DFT results

amorphous InGaZnO_x (In/Ga/Zn molar ratio 1/1/2), O atom (bonded to 3 In and 1 Ga at 1.91 to 2.41 Å), defect-free, quenched sample 5; DFT (r2SCAN) (remark: such values missed their lab check; a learned potential made the glass); electric quadrupole coupling constant C_Q of the O-17 nucleus: 1.69 MHz; η (EFG): 0.79
reduced-density amorphous InGaZnO4 (ρ = 5.53 g cm⁻³), O atom (bonded to 1 In and 2 Ga; to 2 Ga and 1 Zn without the defect; 3.45 Å from the defect) at interstitial H (charge -1; as a hydroxyl; nearest metals Ga at 2.2 Å, Zn at 2.4 Å, In at 2.7 Å, Ga at 2.8 Å and Zn at 2.9 Å); DFT (r2SCAN) (remark: such values missed their lab check; a learned potential made the glass; metals trap two of the electrons, and in HSE06 such forms are almost never as stable as charge +1; includes a lasting rearrangement of the glass; the sign means little, as η is near 1); electric quadrupole coupling constant C_Q of the O-17 nucleus: 5.25 MHz; η (EFG): 0.99
amorphous ternary oxide containing indium and zinc in a mole ratio of 1 to 3, O atom (bonded to 1 In and 3 Zn at 1.99 to 2.22 Å), defect-free, quenched sample 3; HSE06 on r2SCAN geometries (remark: such values missed their lab check; a learned potential made the glass); electric quadrupole coupling constant C_Q of the O-17 nucleus: -1.82 MHz
amorphous In-Ga-Zn oxide (In:Ga:Zn = 2:2:1), O atom (bonded to 2 In and 1 Ga at 1.87 to 2.09 Å), defect-free, quenched sample 6; HSE06 on r2SCAN geometries (remark: such values missed their lab check; a learned potential made the glass); electric quadrupole coupling constant C_Q of the O-17 nucleus: 4.04 MHz
amorphous InGaZnO_x (In/Ga/Zn molar ratio 1/2/1), O atom (bonded to 1 In and 2 Ga at 1.80 to 2.11 Å), defect-free, quenched sample 3; LAK on r2SCAN geometries (remark: such values missed their lab check; a learned potential made the glass); electric quadrupole coupling constant C_Q of the O-17 nucleus: 4.38 MHz
amorphous InGaZnO_x (In/Ga/Zn molar ratio 3/2/1), O atom (bonded to 2 In and 1 Ga; 3.28 Å from the defect) at an O vacancy (charge +2; the missing O was bonded to 4 In; nearest metals In at 2.4 Å, In at 2.6 Å, In at 2.6 Å, In at 2.7 Å and Ga at 3.8 Å); LAK on r2SCAN geometries (remark: such values missed their lab check; a learned potential made the glass); electric quadrupole coupling constant C_Q of the O-17 nucleus: 5.11 MHz
amorphous InGaZnO_x (In/Ga/Zn molar ratio 1/1/4), O atom (of a hydroxyl; neighbours Zn at 2.20 Å (which has 6 O), In at 2.22 Å (5 O), Zn at 2.30 Å (4 O), In at 2.53 Å (5 O); H at 0.984 Å; 0.98 Å from the defect) at interstitial H (charge -1; as a hydroxyl; nearest metals Zn at 2.2 Å, Zn at 2.7 Å, In at 2.7 Å, Zn at 2.7 Å and Zn at 2.8 Å); DFT (r2SCAN) (remark: such values missed their lab check; a learned potential made the glass; it may ionize in a larger cell; metals trap two of the electrons, and in HSE06 such forms are almost never as stable as charge +1); electric quadrupole coupling constant C_Q of the O-17 nucleus: -4.58 MHz; η (EFG): 0.41
amorphous In-Ga oxide (In:Ga = 1:5), O atom (bonded to 2 Ga; to 3 Ga without the defect; 3.54 Å from the defect) at interstitial H (charge +1; as a hydroxyl; nearest metals Ga at 2.3 Å, Ga at 2.4 Å, Ga at 2.5 Å, In at 3.1 Å and In at 3.2 Å); DFT (r2SCAN) (remark: such values missed their lab check; a learned potential made the glass); electric quadrupole coupling constant C_Q of the O-17 nucleus: -5.10 MHz; η (EFG): 0.57
amorphous InGaZnO_x (In/Ga/Zn molar ratio 3/1/2), O atom (bonded to 2 In and 2 Zn; 3.89 Å from the defect) at interstitial H (charge -1; as H on metal; nearest metals Ga at 1.8 Å, In at 1.8 Å, Zn at 2.9 Å, In at 3.0 Å and In at 3.3 Å); HSE06 on r2SCAN geometries (remark: such values missed their lab check; a learned potential made the glass; usually not the lowest form at this charge); electric quadrupole coupling constant C_Q of the O-17 nucleus: 2.27 MHz
amorphous InGaZnO_x (In/Ga/Zn molar ratio 2/1/1), O atom (bonded to 2 In, 1 Ga and 1 Zn at 1.96 to 2.18 Å), defect-free, quenched sample 6; HSE06 on r2SCAN geometries (remark: such values missed their lab check; a learned potential made the glass); electric quadrupole coupling constant C_Q of the O-17 nucleus: 1.63 MHz
Ga2O3 (amorphous), O atom (bonded to 3 Ga at 1.91 to 2.02 Å), defect-free, quenched sample 2; r2SCAN with semicore states (remark: such values missed their lab check; a learned potential made the glass); electric quadrupole coupling constant C_Q of the O-17 nucleus: 5.50 MHz
amorphous In-Ga-Zn oxide (In:Ga:Zn = 3:1:1), O atom (bonded to 2 In, 1 Ga and 1 Zn at 1.98 to 2.27 Å), defect-free, quenched sample 2; r2SCAN with semicore states (remark: such values missed their lab check; a learned potential made the glass); electric quadrupole coupling constant C_Q of the O-17 nucleus: 1.93 MHz
amorphous InGaZnO_x (In/Ga/Zn molar ratio 5/1/3), O atom (bonded to 1 Ga and 2 Zn; 3.34 Å from the defect) at an O vacancy (charge +2; the missing O was bonded to 1 In, 1 Ga and 2 Zn; nearest metals Zn at 2.0 Å, Zn at 2.3 Å, In at 2.6 Å, Ga at 2.9 Å and Ga at 3.2 Å); DFT (r2SCAN) (remark: such values missed their lab check; a learned potential made the glass; includes a lasting rearrangement of the glass); electric quadrupole coupling constant C_Q of the O-17 nucleus: 3.59 MHz; η (EFG): 0.61
amorphous ternary oxide containing indium and gallium in a mole ratio of 1 to 1, O atom (bonded to 1 In and 3 Ga; 3.17 Å from the defect) at an O vacancy (charge 0; the missing O was bonded to 3 In and 1 Ga; nearest metals Ga at 1.7 Å, In at 2.0 Å, In at 2.5 Å, In at 2.7 Å and In at 3.2 Å); HSE06 on r2SCAN geometries (remark: such values missed their lab check; a learned potential made the glass; it may ionize in a larger cell); electric quadrupole coupling constant C_Q of the O-17 nucleus: -2.75 MHz
amorphous ternary oxide containing gallium and zinc in a mole ratio of 1 to 1, O atom (bonded to 4 Zn; 3.26 Å from the defect) at an O vacancy (charge 0; the missing O was bonded to 2 Ga and 2 Zn; nearest metals Zn at 1.7 Å, Ga at 1.8 Å, Ga at 1.8 Å, Zn at 2.6 Å and Zn at 3.1 Å); LAK on r2SCAN geometries (remark: such values missed their lab check; a learned potential made the glass); electric quadrupole coupling constant C_Q of the O-17 nucleus: 1.54 MHz
amorphous In-Ga oxide (In:Ga = 3:1), O atom (bonded to 3 In; 2.70 Å from the defect) at an O vacancy holding one H (charge +1; as H on metal; the missing O was bonded to 4 In; nearest metals In at 2.1 Å, In at 2.2 Å, In at 2.3 Å, In at 3.0 Å and Ga at 3.3 Å); DFT (r2SCAN) (remark: such values missed their lab check; a learned potential made the glass); electric quadrupole coupling constant C_Q of the O-17 nucleus: 5.04 MHz; η (EFG): 0.49